Calculated properties

BaPt2Sn2 intermetallic (space group P21/m, monoclinic), (010) surface plane, BaPt2Sn2 termination above BaPt2Sn2 by r2SCAN -> outward shift δz of outer Ba atoms with respect to mid-slab 0.05 Å
lanthanum ruthenium boride LaRu3B2 (space group P6/mmm, hexagonal), (10-10) surface plane, a half layer of LaRu termination above B by r2SCAN -> outward shift δz of outer Ru atoms with respect to mid-slab -0.30 Å, outward shift δz of outer La atoms with respect to mid-slab -0.36 Å
lanthanum copper oxide La5Cu5O13 (space group P4/m, tetragonal), (100) surface plane, a half layer of La termination above CuO by r2SCAN -> outward shift δz of outer La atoms with respect to mid-slab -0.45 Å
MnPd4 (space group I4/m), (101) surface, ending in half a plane of Mn over Pd by r2SCAN -> outward shift δz of outer Mn atoms with respect to mid-slab -0.26 Å
SrCaNi(PO4)2 (001) surface (space group P-1, triclinic), Ni termination above O by r²SCAN+U -> outward shift δz of outer Ni atoms with respect to mid-slab -0.38 Å
Fe3Si (space group Fm-3m), (111) surface, ending in half a plane of Fe over Fe and Si by r2SCAN -> outward shift δz of outer Fe atoms with respect to mid-slab -0.18 Å
RbAu intermetallic (space group Pm-3m, cubic), (211) surface plane, RbAu termination above RbAu by r2SCAN -> outward shift δz of outer Rb atoms with respect to mid-slab 0.06 Å, outward shift δz of outer Au atoms with respect to mid-slab -0.17 Å
MgNiO3 (space group R-3), (01-12) surface, ending in O over O and Mg by r²SCAN+U -> outward shift δz of outer O atoms with respect to mid-slab -0.08 Å
Sc2AlSi2 (space group P4/mbm), (310) surface, ending in Si over Sc by r2SCAN -> outward shift δz of outer Si atoms with respect to mid-slab 0.01 Å
Co3Ga (space group Pmmn), (100) surface, ending in Co3Ga over Co3Ga by r2SCAN -> outward shift δz of outer Co atoms with respect to mid-slab -0.08 Å, outward shift δz of outer Ga atoms with respect to mid-slab 0.27 Å
yttrium zirconium arsenide YZrAs2 (space group R-3m, rhombohedral), (10-14) surface plane, YZrAs2 termination above YZrAs2 by r2SCAN -> outward shift δz of outer As atoms with respect to mid-slab 0.13 Å, outward shift δz of outer Zr atoms with respect to mid-slab -0.24 Å, outward shift δz of outer Y atoms with respect to mid-slab -0.07 Å
lithium niobate-type MgTiO3 (11-20) surface, O termination above O and O by r2SCAN -> outward shift δz of outer O atoms with respect to mid-slab -0.68 Å
La2SiO4Se (space group Pbcm), (001) surface, ending in half a plane of LaSe over O by r2SCAN -> outward shift δz of outer La atoms with respect to mid-slab -0.28 Å, outward shift δz of outer Se atoms with respect to mid-slab 0.03 Å
SrMgP3O2N5 (10-2) surface (space group P21/c, monoclinic), PN termination above O by r2SCAN -> outward shift δz of outer N atoms with respect to mid-slab -0.03 Å, outward shift δz of outer P atoms with respect to mid-slab -0.29 Å
cadmium arsenide CdAs2 (space group I4122, tetragonal), (100) surface plane, a half layer of Cd termination above As by r²SCAN+rVV10 -> outward shift δz of outer Cd atoms with respect to mid-slab -0.56 Å
Ba3P2 (space group Ia-3), (111) surface, ending in 3 Ba over 3 Ba and 3 Ba by r²SCAN+rVV10 -> outward shift δz of outer Ba atoms with respect to mid-slab -0.09 Å
Ba2Ga2SiO7 (100) surface (space group P21, monoclinic), a half layer of Ba termination above O by r2SCAN -> outward shift δz of outer Ba atoms with respect to mid-slab -0.35 Å
alpha-Ti3AlC2 (10-12) surface, a half layer of Al2C2 termination above Ti by r2SCAN -> outward shift δz of outer Al atoms with respect to mid-slab -0.36 Å, outward shift δz of outer C atoms with respect to mid-slab -0.25 Å
body-centered cubic Na (211) surface, Na termination above Na by r2SCAN -> outward shift δz of outer Na atoms with respect to mid-slab -0.12 Å
yttrium cobalt boride YCo4B4 (space group P42/nmc, tetragonal), (101) surface plane, a half layer of Y2B2 termination above Co by r2SCAN -> outward shift δz of outer Y atoms with respect to mid-slab 0.06 Å, outward shift δz of outer B atoms with respect to mid-slab -0.23 Å
Mo3N2 (space group R-3m), (10-11) surface, ending in N over Mo by r2SCAN -> outward shift δz of outer N atoms with respect to mid-slab -0.17 Å
LuAsO4 (100) surface (space group I41/amd, tetragonal), O termination above LuAsO2 by r2SCAN -> outward shift δz of outer O atoms with respect to mid-slab -0.01 Å
tetragonal CaTiO3 (100) surface (space group I4/mcm, tetragonal), O termination above CaTiO by r2SCAN -> outward shift δz of outer O atoms with respect to mid-slab -0.10 Å
In2SiS3 (100) surface (space group P-1, triclinic), In termination above S by r²SCAN+rVV10 -> outward shift δz of outer In atoms with respect to mid-slab -0.39 Å